First-principles data

dangling bond on a Ga atom back-bonded to two As and one O, near the interface between Al2O3 and In0.5Ga0.5As(001) terminated by cations, 0.5 Å into the In0.5Ga0.5As from interface 2, the lower cation-terminated (001) face of In0.5Ga0.5As against Al2O3, total charge 0, reaction: Ga• + H2S → Ga-SH + H by DFT-HSE06 (remark: one path at one site in one model; the dangling bond's spin starts on another atom; the released atom ends up bonded, not free; not checked against measurements) → energy of the initial state relative to the neutral dangling bond alone and H2S in the gas 0.05 eV, energy of the transition state relative to the neutral dangling bond alone and H2S in the gas 1.06 eV, energy of the final state relative to the neutral dangling bond alone and H2S in the gas 1.01 eV